Computed values

Formula, Symmetry, Theory, Result
Fe₂CaRbBr₈, P-1, r²SCAN+U+rVV10, electron occupation of the 4p subshell per rubidium atom 6.0; DOS-weighted average of E − E_VBM over occupied Rb 4p states -10.19 eV; electron occupation of the 3d subshell per iron atom 6.1; DOS-weighted average of E − E_VBM over occupied Fe 3d states -5.09 eV; electron occupation of the 4p subshell per bromine atom 5.6; DOS-weighted average of E − E_VBM over occupied Br 4p states -2.38 eV
Y2CuSi3, Imm2, r²SCAN, "electron occupation of the 4d subshell per yttrium atom 2.3; yttrium 4d band centre (filled states only, Fermi level at zero) -2.52 eV; electron occupation of the 3d subshell per copper atom 9.7; copper 3d band centre (filled states only, Fermi level at zero) -3.82 eV; electron occupation of the 3p subshell per silicon atom 3.0; silicon 3p band centre (filled states only, Fermi level at zero) -3.61 eV"
Y₃SiTe₂, Immm, r²SCAN+rVV10, "electron occupation of the 4d subshell per yttrium atom 2.1; yttrium 4d band centre (filled states only, Fermi level at zero) -3.10 eV; electron occupation of the 3p subshell per silicon atom 3.3; silicon 3p band centre (filled states only, Fermi level at zero) -1.94 eV; electron occupation of the 5s subshell per tellurium atom 1.6; tellurium 5s band centre (filled states only, Fermi level at zero) -12.52 eV"
TiBa₄As₄, P-43n, r²SCAN+rVV10, electron occupation of the 5p subshell per barium atom 6.0; DOS-weighted average of E − E_VBM over occupied Ba 5p states -13.05 eV; electron occupation of the 3d subshell per titanium atom 2.8; DOS-weighted average of E − E_VBM over occupied Ti 3d states -1.38 eV; electron occupation of the 4s subshell per arsenic atom 1.8; DOS-weighted average of E − E_VBM over occupied As 4s states -9.18 eV
VRb₂OF₅, I4mm, r²SCAN, electron occupation of the 4p subshell per rubidium atom 6.0; DOS-weighted average of E − E_VBM over occupied Rb 4p states -6.93 eV; electron occupation of the 3d subshell per vanadium atom 2.7; DOS-weighted average of E − E_VBM over occupied V 3d states -3.07 eV; electron occupation of the 2p subshell per oxygen atom 4.6; DOS-weighted average of E − E_VBM over occupied O 2p states -1.10 eV
RaB₄S₇, Pmn2₁, r²SCAN, electron occupation of the 2p subshell per boron atom 2.3; electron occupation of the 3p subshell per sulfur atom 4.4; DOS-weighted average of E − E_VBM over occupied S 3p states -3.01 eV
CoNaRb₂F₆, Immm, r²SCAN+U, electron occupation of the 4p subshell per rubidium atom 6.0; DOS-weighted average of E − E_VBM over occupied Rb 4p states -7.26 eV; electron occupation of the 3d subshell per cobalt atom 6.6; DOS-weighted average of E − E_VBM over occupied Co 3d states -4.22 eV; electron occupation of the 2p subshell per fluorine atom 5.7; DOS-weighted average of E − E_VBM over occupied F 2p states -1.80 eV
TaCu₂F₈, P-3m1, r²SCAN+U, "electron occupation of the 3d subshell per copper atom 9.5; copper 3d band centre (filled states only, Fermi level at zero) -2.84 eV; electron occupation of the 5d subshell per tantalum atom 2.0; tantalum 5d band centre (filled states only, Fermi level at zero) -8.13 eV; electron occupation of the 2p subshell per fluorine atom 5.6; fluorine 2p band centre (filled states only, Fermi level at zero) -6.11 eV"
C17H19ClN2O, P-1, r²SCAN+rVV10, electron occupation of the 2p subshell per nitrogen atom 3.2; DOS-weighted average of E − E_VBM over occupied N 2p states -4.61 eV; electron occupation of the 3p subshell per chlorine atom 5.1; DOS-weighted average of E − E_VBM over occupied Cl 3p states -3.66 eV
C₁₈H₂₀N₂Se₂, P-1, r²SCAN+rVV10, electron occupation of the 2p subshell per carbon atom 2.8; DOS-weighted average of E − E_VBM over occupied C 2p states -5.39 eV; electron occupation of the 1s subshell per hydrogen atom 0.7; DOS-weighted average of E − E_VBM over occupied H 1s states -6.04 eV; electron occupation of the 2p subshell per nitrogen atom 3.4; DOS-weighted average of E − E_VBM over occupied N 2p states -3.78 eV
SnAuPt₆, P4/mmm, r²SCAN, "electron occupation of the 5d subshell per platinum atom 9.0; platinum 5d band centre (filled states only, Fermi level at zero) -3.16 eV; electron occupation of the 5d subshell per gold atom 9.6; gold 5d band centre (filled states only, Fermi level at zero) -4.29 eV; electron occupation of the 5s subshell per tin atom 1.4; tin 5s band centre (filled states only, Fermi level at zero) -8.68 eV"
orthorhombic bismuth fluoride, -, r²SCAN, electron occupation of the 6s subshell per bismuth atom 1.9; DOS-weighted average of E − E_VBM over occupied Bi 6s states -6.90 eV; electron occupation of the 6p subshell per bismuth atom 0.9; DOS-weighted average of E − E_VBM over occupied Bi 6p states -3.70 eV; electron occupation of the 2p subshell per fluorine atom 5.6; DOS-weighted average of E − E_VBM over occupied F 2p states -2.32 eV